Compound; Space group; Case; Method; Result
IrThSi3; I4mm, tetragonal; Ar(i) (q = 0) defect, -2% biaxial epitaxial strain on (001) (ordered-phase indexing), 25-atom simulation cell, elemental phases as reference; PBEsol; formation enthalpy 9.48 eV
Hf2Ge; I4/mcm, tetragonal; -; r2SCAN; density of states within about 0.4 eV of the Fermi energy 0.384 states/eV per atom